{"formula": "KRbHgTe", "sg": "F-43m", "xc": "WC", "elastic stiffness constant C44 [GPa]": 12.26, "Poisson's ratio (Voigt–Reuss–Hill average)": 0.256, "longitudinal wave speed c_L in a polycrystal [km/s]": 2.354, "shear sound speed (polycrystalline) [km/s]": 1.349, "Debye temperature from elastic constants [K]": 135.0}
{"formula": "InB3As2Sb2", "sg": "P-4m2", "xc": "PET-MAD-S 1.6 (machine-learned potential)", "Voigt–Reuss–Hill shear modulus [GPa]": 61.27, "aggregate Young's modulus Y (VRH) [GPa]": 149.8, "elastic stiffness constant C11 [GPa]": 176.2, "elastic stiffness constant C12 [GPa]": 27.21, "elastic stiffness constant C13 [GPa]": 59.13, "elastic stiffness constant C33 [GPa]": 169.6}
{"formula": "LuGeBi", "sg": "Cmcm", "case": "on the lattice of YGeBi", "xc": "r²SCAN", "density of states N(E) averaged over approximately E_F ± 0.2 eV [states/eV per atom]": 0.333}
{"formula": "GeAs2", "sg": "Pa-3", "xc": "r²SCAN", "cell volume per atom [A^3/atom]": 20.8}
{"formula": "GaAlBAs3", "sg": "P3m1", "case": "under 2.5 GPa pressure", "xc": "WC", "theoretical lowest direct bandgap [eV]": 0.270}
{"formula": "Lu2Se3", "sg": "P21/m", "xc": "HSE", "theoretical lowest direct bandgap [eV]": 1.706, "energy relative to the R-3c phase [meV/atom]": 61.33}
{"formula": "TaV2SiC4", "sg": "P3m1", "case": "(10-10)-plane biaxial strain: +1%", "xc": "r²SCAN", "density of states N(E) averaged over approximately E_F ± 0.2 eV [states/eV per atom]": 0.589, "strain-induced change in total energy [meV/atom]": 2.800, "mean in-plane stress σ_∥ (positive = tensile) [GPa]": 3.752}
{"formula": "CdZn5S4Se2", "sg": "P3m1", "case": "under 2 GPa pressure", "xc": "PET-OMat-S (machine-learned potential)", "cell volume per atom [A^3/atom]": 21.6}
{"formula": "GaBNP", "sg": "Pmc21", "xc": "DFT-LDA", "theoretical lowest direct bandgap [eV]": 0.583}
{"formula": "CaO2", "sg": "C2/c", "xc": "r2SCAN+rVV10", "theoretical bandgap [eV]": 3.60}
{"formula": "Ge2ZrTiO8", "sg": "Imm2", "xc": "CHGNet 0.3.0 (machine-learned potential)", "cell volume per atom [A^3/atom]": 10.9}
{"formula": "RbLi2P", "sg": "R-3m", "xc": "RPA@r2SCAN", "remark": "doubtful: it includes the strain energy of another functional's geometry", "enthalpy of formation [eV per atom]": -0.65}